elementary step Ru(CH2CHCHCH)* + * → Ru* + CH2CHCHCH* on Ru(0001); RPBE//rev-vdW-DF2; reaction barrier measured from the adsorbed reactant: 0.82 eV
elementary step AlH(CH3)* → Al(CH3)* + H* at the Al/Co-terminated (110) surface of CoAl; r2SCAN+rVV10//rev-vdW-DF2 (remark: the same calculation in rev-vdW-DF2 missed its lab check; the slab's lower magnetic state isn't used); reaction barrier measured from the adsorbed reactant: 0.04 eV
reaction Al(CH3)3* → Al(CH3)2* + CH3* on Al/Ni-terminated NiAl(110) precovered with 7.5 Cl per nm², 0.94 nm² of surface per periodic cell; RPBE//rev-vdW-DF2 (remark: the reactant is unbound in this method, so this means little); reaction barrier measured from the adsorbed reactant: 1.31 eV
acac-release step BHOC(CH3)(CHC(CH3)(O))* ⟶ acac* + BH* at the Rh(211) surface, acac: acetylacetonate; RPBE//rev-vdW-DF2 (remark: a bond is so stretched that an adsorbate may be little more than its pieces; further bonds break past the saddle); reaction barrier measured from the adsorbed reactant: 0.58 eV
cleavage of bromine from surface-bound MoBr3, with MoBr2 and Br both staying adsorbed, on tetragonal MoSi2(112) terminated by silicon; r2SCAN+rVV10//rev-vdW-DF2 (remark: the same calculation in rev-vdW-DF2 missed its lab check); reaction barrier measured from the adsorbed reactant: 0.08 eV
SiIN(C(CH3)(NCH(CH3)2))(CH(CH3)2)* → iPr-amd* + SiI* on the Si-terminated NiSi2(111) surface, iPr-amd: N,N'-diisopropylacetamidinate; r2SCAN+rVV10//rev-vdW-DF2 (remark: the same calculation in rev-vdW-DF2 missed its lab check; the surface itself rearranges; a lower path, on which other bonds change too, may exist); reaction barrier measured from the adsorbed reactant: 1.22 eV
I2* → 2 I* on the Si-terminated (111) surface of CoSi2; RPBE//rev-vdW-DF2 (remark: the path may rise further; only an estimate, as no saddle converged); reaction barrier measured from the adsorbed reactant: 0.01 eV; TS energy vs. gas-phase reactant: -0.54 eV
reaction Ni(acac)* → Ni(CH3C(O)CHC(CH2)O)* + H* on Ni/Si-terminated NiSi(010) (axes b < a < c), acac: acetylacetonate; rev-vdW-DF2 (remark: this method missed its lab check); reaction barrier measured from the adsorbed reactant: 0.81 eV
cyclo[C(CH3)CH2CH2CH2CH2]* → cyclo[C(CH3)CH2CH2CH2CH]* + H* on Ir(211); rev-vdW-DF2 (remark: this method missed its lab check); reaction barrier measured from the adsorbed reactant: 0.04 eV
MoO(CH3)(ads) → MoO(ads) + CH3(ads) on Mo(110); RPBE//rev-vdW-DF2; reaction barrier measured from the adsorbed reactant: 0.48 eV
formation of Al(Cp)* and CH3CH(CH2)CH3* from Al(CH3CH(CH2)CH3)(Cp)* over the mixed Al/Sc-terminated (111) facet of Al3Sc; optB88-vdW//rev-vdW-DF2 (remark: the same calculation in rev-vdW-DF2 missed its lab check); reaction barrier measured from the adsorbed reactant: 0.73 eV
Ta(HBr)NBr3* → TaNBr3* + HBr* on the N-terminated ε-TaN(10-11) surface; RPBE//rev-vdW-DF2 (remark: the saddle has no imaginary mode on a rigid slab); reaction barrier measured from the adsorbed reactant: 0.41 eV
the reaction WO3* → WO2* + O* on W(110); rev-vdW-DF2 (remark: this method missed its lab check); reaction barrier measured from the adsorbed reactant: 0.49 eV; TS energy vs. gas-phase reactant: -5.54 eV
reaction Si(CH3)2(OCH(CH2N(CH3)2)(CH3))* → Si(CH3)(OCH(CH2N(CH3)2)(CH3))* + CH3* on Cu(111); optB88-vdW//rev-vdW-DF2 (remark: the same calculation in rev-vdW-DF2 missed its lab check); reaction barrier measured from the adsorbed reactant: 1.17 eV
decomposition CH3CHCH2* → CH3CHCH* + H* over Si-terminated IrSi(011), indexed with b < a < c; RPBE//rev-vdW-DF2; reaction barrier measured from the adsorbed reactant: 0.77 eV; TS energy vs. gas-phase reactant: 0.53 eV
the reaction SiCl* → Cl* + Si* on Si-terminated C49-TiSi2(021) (axes a < c < b); RPBE//rev-vdW-DF2; reaction barrier measured from the adsorbed reactant: 0.78 eV
Al(C2H5)2Cl(a) → Al(C2H5)Cl(a) + C2H5(a), θ-CuAl2(001), Al termination; RPBE//rev-vdW-DF2; reaction barrier measured from the adsorbed reactant: 0.49 eV; TS energy vs. gas-phase reactant: -0.01 eV
the reaction MoO2(NH3)Br* → MoO2(HBr)(NH2)* on Mo/N-terminated β-Mo2N(001); RPBE//rev-vdW-DF2 (remark: only an estimate, as no saddle converged); reaction barrier measured from the adsorbed reactant: 3.87 eV
Al(N(CH3)2)2(Me-amd)* → Al(N(CH3)2)(Me-amd)* + N(CH3)2* on the Al/Rh-terminated RhAl(110) surface, Me-amd: N,N'-dimethylacetamidinate; RPBE//rev-vdW-DF2 (remark: the barrier may be far too high, as the path may not begin at the reactant's lowest pose); reaction barrier measured from the adsorbed reactant: 0.89 eV; TS energy vs. gas-phase reactant: 0.75 eV
the reaction cyclo[CH2CH2CH2CHCH]* → cyclo[CH2CH2CHCHCH]* + H* on Ni(111); RPBE//rev-vdW-DF2 (remark: the reactant is unbound in this method, so this means little); reaction barrier measured from the adsorbed reactant: 0.54 eV
TaBr* dissociation to Ta* and Br* on the Si-terminated TaSi2(10-12) surface; rev-vdW-DF2 (remark: this method missed its lab check); reaction barrier measured from the adsorbed reactant: 1.41 eV
the reaction AlHF* → AlF* + H* on Al-terminated Al3Ti(110); rev-vdW-DF2 (remark: this method missed its lab check); reaction barrier measured from the adsorbed reactant: 0.43 eV
H scission step AlH2(N(CH3)3)* → AlH(N(CH3)3)* + H* on the (0001) facet of Co; rev-vdW-DF2 (remark: this method missed its lab check); reaction barrier measured from the adsorbed reactant: 0.05 eV
the reaction Al(CH3)2F* → Al(CH3)F* + CH3* on Al/Ir-terminated IrAl(110); RPBE//rev-vdW-DF2; reaction barrier measured from the adsorbed reactant: 0.27 eV; TS energy vs. gas-phase reactant: -0.82 eV